MoTe2 (molybdenum ditelluride), two-dimensional structure, +1.2% biaxial strain in its plane | DFT (LDA) | conduction band minimum below the vacuum level: 4.07 eV
O8Sn3V2, two-dimensional structure | DFT (PBE) | conduction band minimum below the vacuum level: 3.49 eV
NaBiCl4 (sodium tetrachlorobismuthate), two-dimensional structure | hybrid DFT (HSE06) | conduction band minimum below the vacuum level: 4.39 eV
VOBr, sheet, +1.5% biaxial strain in its plane | r²SCAN+rVV10 | conduction band minimum below the vacuum level: 5.36 eV